[hybrid DFT (HSE06)] trigonal AcLi3P2 (P-3m1): elastic constant C44 = 43.82 GPa, Poisson's ratio (Hill average) = 0.196, longitudinal speed of sound in a polycrystal = 5.025 km/s, transverse speed of sound in a polycrystal = 3.090 km/s, elastic Debye temperature = 381.6 K
[DFT (PBEsol)] Y5GeTe4, (001)-oriented film, thickness ≈ 9 Å, La substituted for the outermost Y: computed band gap = 0.0 eV